Computed values

compound; space group; system; functional; remark; result
monoclinic hafnia; -; complex of F replacing O and F replacing O, ground-state configuration in each charge state; DD-r2SCAN; not checked against measurements; "Ω_rel for q = -1 with E_F at the valence-band maximum -0.9 Å3; trace of the relaxation volume tensor for q = -1, E_F at the CBM -2.1 Å3"
cubic rhodium aluminide; Pm-3m, #221; O at an interstitial site; r2SCAN meta-GGA; -; "defect relaxation volume (216-site supercell) 12.8 Å3; nearest defect atom–Al distance 1.72 Å; net atomic charge of the O defect atom from Bader analysis -1.58 e"
alpha-titanium; -; Ir at a substitutional site; RPBE; the same calculation in PBEsol missed its lab check; "V_rel -4.7 Å3; rate of change of formation energy with (001) in-plane biaxial tensile strain 24 meV/%; dE_f/dε for uniaxial stress ∥ [100] (ε > 0 in tension, min. over orientations) -43 meV/%; maximum ∂E_form/∂ε over orientations, uniaxial tension along [100] with lateral relaxation 33 meV/%"
hafnon (hafnium orthosilicate); -; Zn replacing Hf, ground-state configuration in each charge state; r2SCAN meta-GGA; not checked against measurements; "relaxation volume of the defect with charge 0 2.1 Å3; strain derivative of the formation energy in charge state 0 under tensile biaxial strain in the (001) plane 45 meV/%; dE_f/dε for uniaxial stress ∥ [100] (ε > 0 in tension, q = 0, min. over orientations) -13 meV/%; dE_f/dε for uniaxial stress ∥ [100] (ε > 0 in tension, q = 0, max. over orientations) 56 meV/%"
bixbyite In2O3; Ia-3; interstitial Ge, in the lowest form on its migration path; r2SCAN meta-GGA; "a rival form or path lies close; not checked against measurements"; "Ω_rel for q = +2 with E_F at the valence-band maximum 16.9 Å3; trace of the relaxation volume tensor for q = +2, E_F at the CBM 27.7 Å3"
cubic yttria; -; complex of H at an interstitial site and Al replacing Y, ground-state configuration in each charge state; HSE06 hybrid DFT; "the pair may not be bound; not checked against measurements"; "Ω_rel for q = -1 with E_F at the valence-band maximum -11.7 Å3; trace of the relaxation volume tensor for q = -1, E_F at the CBM -16.3 Å3; minimum dE_f/dε over defect orientations for biaxial tensile strain in the (001) plane, q = -1, E_F at the VBM 87 meV/%; upper bound over defect orientations of the formation energy change per unit tensile biaxial strain in the (001) plane, charge -1, Fermi level at VBM 125 meV/%; dE_f/dε for uniaxial stress ∥ [110] (ε > 0 in tension, q = -1, E_F = E_VBM, min. over orientations) 22 meV/%; maximum strain derivative of the defect formation energy over orientations, uniaxial tension along [110], charge state -1, Fermi level at the VBM 78 meV/%"
beta-silicon nitride; P63/m, #176; Zn replacing Si, ground-state configuration in each charge state; HSE06 hybrid DFT; not checked against measurements; relaxation volume of the defect with charge 0 9.2 Å3
beta-Ga2O3; C2/m; Al on Ga's site next to interstitial O, in its lowest form at each charge; DD-r2SCAN; not checked against measurements; "Ω_rel for q = -2 with E_F at the valence-band maximum 5.8 Å3; trace of the relaxation volume tensor for q = -2, E_F at the CBM -8.6 Å3; slope of defect formation energy vs. (001) biaxial tensile strain, charge state -2, Fermi level at VBM -48 meV/%; formation energy strain slope, uniaxial tension ∥ [100], q = -2, E_F − E_VBM = 0 119 meV/%"
rutile SnO2; P42/mnm; P on O's site, in its lowest form at each charge; HSE06 hybrid DFT; "the same atoms are lower as another defect; a doubtful state; not checked against measurements"; "Ω_rel for q = +3 with E_F at the valence-band maximum 24.5 Å3; trace of the relaxation volume tensor for q = +3, E_F at the CBM 51.0 Å3; slope of defect formation energy vs. (001) biaxial tensile strain, charge state +3, Fermi level at VBM -429 meV/%; dE_f/dε for uniaxial stress ∥ [100] (ε > 0 in tension, q = +3, E_F = E_VBM, min. over orientations) -112 meV/%; maximum strain derivative of the defect formation energy over orientations, uniaxial tension along [100], charge state +3, Fermi level at the VBM -67 meV/%"
monoclinic IGZO; P2/m, #10; Mn replacing Ga, chemically ordered cations, lowest-energy relaxed structure in each charge state; r2SCAN meta-GGA; not checked against measurements; "Ω_rel for q = -1 with E_F at the valence-band maximum 4.3 Å3; trace of the relaxation volume tensor for q = -1, E_F at the CBM 1.1 Å3"
wurtzite gallium(III) nitride; -; F at an interstitial site, ground-state configuration in each charge state; r2SCAN meta-GGA; not checked against measurements; "Ω_rel for q = -1 with E_F at the valence-band maximum 8.3 Å3; trace of the relaxation volume tensor for q = -1, E_F at the CBM 2.6 Å3; slope of defect formation energy vs. (001) biaxial tensile strain, charge state -1, Fermi level at VBM -124 meV/%; formation energy strain slope, uniaxial tension ∥ [100], q = -1, E_F − E_VBM = 0 -42 meV/%"
L12 Al3Sc; Pm-3m; Si on Al's site; DFT (PBEsol); not checked against measurements; "V_rel -3.7 Å3; min. slope of formation energy vs. (001) in-plane biaxial tensile strain across orientational variants of the defect 26 meV/%; largest (most positive or least negative) strain derivative of the formation energy among defect orientations, (001) biaxial tension 46 meV/%; dE_f/dε for uniaxial stress ∥ [100] (ε > 0 in tension, min. over orientations) 2 meV/%; maximum ∂E_form/∂ε over orientations, uniaxial tension along [100] with lateral relaxation 19 meV/%"
monoclinic HZO; Pc, #7; K at an interstitial site, ordered alloy, lowest-energy configuration along the migration path; DFT (PBEsol); "a rival form or path lies close; not checked against measurements"; "Ω_rel for q = +1 with E_F at the valence-band maximum 17.6 Å3; trace of the relaxation volume tensor for q = +1, E_F at the CBM 19.9 Å3"
monoclinic ZrO2; P21/c; Co on Zr's site, in its lowest form at each charge; r2SCAN meta-GGA; not checked against measurements; "Ω_rel for q = -2 with E_F at the valence-band maximum 2.3 Å3; trace of the relaxation volume tensor for q = -2, E_F at the CBM 2.0 Å3"
cubic gallium(III) arsenide; F-43m, #216; yttrium on a gallium site at a coherent twin boundary (CTB) on (111), ortho-twin, in the 0 charge state; r2SCAN (VASP); -; relaxation volume Ω_rel in the bulk-like region distant from the fault 21.2 Å3
wurtzite aluminum nitride; -; complex of H at an interstitial site and H at an interstitial site, ground-state configuration in each charge state; HSE06 hybrid DFT; "the pair may not be bound; not checked against measurements"; "Ω_rel for q = -2 with E_F at the valence-band maximum 8.2 Å3; trace of the relaxation volume tensor for q = -2, E_F at the CBM -5.8 Å3; slope of defect formation energy vs. (001) biaxial tensile strain, charge state -2, Fermi level at VBM -287 meV/%; formation energy strain slope, uniaxial tension ∥ [100], q = -2, E_F − E_VBM = 0 -102 meV/%"
orthorhombic nickel monosilicide; Pnma, #62; B replacing Si; r2SCAN meta-GGA; -; "defect relaxation volume (192-site supercell) -6.8 Å3; nearest defect atom–Ni distance 2.07 Å; off-center displacement of the B defect atom 0.11 Å; net atomic charge of the B defect atom from Bader analysis -0.17 e"
orthorhombic TiAl2; Cmmm, #65; Al vacancy, m2m site (multiplicity 4), a shorter than b; r2SCAN meta-GGA; -; defect relaxation volume (96-site supercell) -2.7 Å3
4H-SiC; P63mc; Cl on C's site next to interstitial F, in its lowest form at each charge; HSE06 hybrid DFT; not checked against measurements; "relaxation volume of the defect with charge 0 19.7 Å3; strain derivative of the formation energy in charge state 0 under tensile biaxial strain in the (001) plane -514 meV/%; dE_f/dε for uniaxial stress ∥ [100] (ε > 0 in tension, q = 0, min. over orientations) -238 meV/%; dE_f/dε for uniaxial stress ∥ [100] (ε > 0 in tension, q = 0, max. over orientations) -168 meV/%"
zinc-blende boron nitride; -; Sc replacing B, ground-state configuration in each charge state; HSE06 hybrid DFT; not checked against measurements; "relaxation volume of the defect with charge 0 13.4 Å3; strain derivative of the formation energy in charge state 0 under tensile biaxial strain in the (001) plane -529 meV/%; strain derivative of the defect formation energy under uniaxial tension along [110], charge state 0 -267 meV/%"
tetragonal diplatinum silicide; I4/mmm, #139; Pt antisite on the Si site; r2SCAN meta-GGA; -; "defect relaxation volume (216-site supercell) 7.8 Å3; nearest defect atom–Pt distance 2.62 Å; net atomic charge of the Pt defect atom from Bader analysis -0.11 e"
rutile germania; P42/mnm, #136; H at an interstitial site, at the global minimum of its migration energy profile; HSE06 hybrid DFT; not checked against measurements; "Ω_rel for q = +1 with E_F at the valence-band maximum 3.1 Å3; trace of the relaxation volume tensor for q = +1, E_F at the CBM 11.6 Å3"
diamond-cubic germanium; Fd-3m, #227; complex of O at an interstitial site and C at a substitutional site, ground-state configuration in each charge state; DD-r2SCAN; -; "relaxation volume of the defect with charge 0 -14.1 Å3; (dE_f/dε_∥)_min over orientations, (001) biaxial strain, tension positive, q = 0 66 meV/%; upper bound over defect orientations of the formation energy change per unit tensile biaxial strain in the (001) plane, defect charge 0 93 meV/%; dE_f/dε for uniaxial stress ∥ [110] (ε > 0 in tension, q = 0, min. over orientations) -7 meV/%; dE_f/dε for uniaxial stress ∥ [110] (ε > 0 in tension, q = 0, max. over orientations) 82 meV/%"
cubic copper; Fm-3m, #225; Ti at a substitutional site; r2SCAN meta-GGA; -; "defect relaxation volume (216-site supercell) 5.3 Å3; nearest defect atom–Cu distance 2.57 Å; net atomic charge of the Ti defect atom from Bader analysis 1.39 e"